Calculated properties

Crystal  Symmetry  System  Theory  Result  measured
Ba2CaTaS6  #12  -  r2SCAN  density of states within about 0.2 eV of the Fermi level 0.829 states/eV per atom  -
Hg2Cd6S7Se  #156  -1% biaxial strain in the (11-20) plane  Stillinger-Weber (force field)  volume 24.9 Å³ per atom  -
cubic LaTiO3  #221  at 16 GPa  PBEsol+DMFT  calculated band gap 0.00 eV  LaTiO3 (perovskite) at ambient pressure: band gap 0.2 eV (Mott insulator)
PtSeO4  #63  at 5 GPa  r2SCAN+rVV10  volume 11.2 Å³ per atom  -
HfTi7O16  #1  -1% uniaxial strain along [001]  evGW0@r2SCAN  calculated smallest direct gap 4.188 eV  -
Sn3ZnTe4  #166  -  PET-MAD-S 1.6 (machine-learned potential)  bulk modulus 41 GPa  -
Nb2V3Mo2  R-3m  -  PBEsol  density of states within about 0.2 eV of the Fermi level 1.148 states/eV per atom; shear modulus (Hill average) 51.91 GPa; Young's modulus (Hill average) 144.1 GPa; elastic constant C11 280.5 GPa; elastic constant C12 174.4 GPa; elastic constant C13 181.6 GPa  -
C20H14N2  #2  at 2 GPa  r2SCAN+D3(BJ)-ATM  hole mass (harmonic mean over directions) 2.592 m_e  -